Calculated properties

Calculations on tetragonal Sc4RhGa3(110) (space group #123) (11.6-Å-thick slab) with optB88-vdW (remark: doubtful) yield a density of electronic states g(E) within roughly 0.2 eV on either side of the Fermi level of 0.710 states/eV per atom.
With r²SCAN, we obtain for the (11-20) surface of Sc4Pt2AgZn (space group R-3m) (11.6 Å film) a density of electronic states g(E) within roughly 0.2 eV on either side of the Fermi level of 0.661 states/eV per atom.
With r2SCAN+SOC, we obtain for monoclinic BaPdIn(010) (space group #12) (9.5-Å-thick slab) a density of electronic states g(E) within roughly 0.2 eV on either side of the Fermi level of 0.662 states/eV per atom.
With mBEEF, we obtain for hexagonal Mg3Y3Pd2Au (space group #189) a density of electronic states g(E) within roughly 0.2 eV on either side of the Fermi level of 0.797 states/eV per atom.
Calculations on monoclinic La3PSe2(010) (space group #12) (19.1-Å-thick slab) with r2SCAN+SOC yield a density of electronic states g(E) within roughly 0.2 eV on either side of the Fermi level of 0.488 states/eV per atom.
Calculations on the (100) surface of Zr3SiO (space group Cmcm) (5.2 Å film) with r2SCAN+SOC yield a density of electronic states g(E) within roughly 0.2 eV on either side of the Fermi level of 0.560 states/eV per atom.
With BLYP, we obtain for rhombohedral PdNiF2(11-20) (space group #166) (8.6-Å-thick slab) a density of electronic states g(E) within roughly 0.2 eV on either side of the Fermi level of 0.818 states/eV per atom, a DOS spin polarization near EF of -69.89 % and a largest atomic spin magnetic moment of 1.509 Bohr magnetons.
Calculations on rhombohedral NiAgAl3(11-20) (space group #160) (5.7-Å-thick slab) with GGA-PBEsol yield a density of electronic states g(E) within roughly 0.2 eV on either side of the Fermi level of 0.631 states/eV per atom.
With GGA-PBEsol, we obtain for tetragonal MnCo3Al2(101) (space group #123) (5.4-Å-thick slab) a density of electronic states g(E) within roughly 0.2 eV on either side of the Fermi level of 0.794 states/eV per atom, a DOS spin polarization near EF of -0.94 % and a largest atomic spin magnetic moment of 3.002 Bohr magnetons.
With HSE06+D3(BJ), we obtain for a sheet of MoVS3Se (space group Pm) (1 layer) a density of electronic states g(E) within roughly 0.2 eV on either side of the Fermi level of 0.327 states/eV per atom.
With r²SCAN, we obtain for hexagonal Hf3AuCu2Zn3(10-10) (space group #189) (12.0-Å-thick slab) a density of electronic states g(E) within roughly 0.2 eV on either side of the Fermi level of 0.767 states/eV per atom.
With HSE, we obtain for the (110) surface of C49 TiSi2 (space group Cmcm) (10.2 Å film) a density of electronic states g(E) within roughly 0.2 eV on either side of the Fermi level of 0.245 states/eV per atom.
Calculations on hexagonal V3Se4(0001) (space group #176) (6.6-Å-thick slab) with vdW-DF3-opt1 yield a density of electronic states g(E) within roughly 0.2 eV on either side of the Fermi level of 0.994 states/eV per atom.
Calculations on rock-salt tantalum monocarbide (space group #225) with LDA yield a density of electronic states g(E) within roughly 0.2 eV on either side of the Fermi level of 0.314 states/eV per atom and a Fermi velocity averaged over the Fermi surface of 9.545 10⁵ m/s.
With r²SCAN, we obtain for rhombohedral FeIr2Pd (space group #166) a density of electronic states g(E) within roughly 0.2 eV on either side of the Fermi level of 1.023 states/eV per atom, a Fermi velocity averaged over the Fermi surface of 4.308 10⁵ m/s, a DOS spin polarization near EF of 18.87 % and a largest atomic spin magnetic moment of 2.871 Bohr magnetons.
With GGA-PBEsol, we obtain for the (10-10) surface of La3FeGa3Ge2 (space group P-62m) (12.3 Å film) (remark: doubtful) a density of electronic states g(E) within roughly 0.2 eV on either side of the Fermi level of 0.349 states/eV per atom.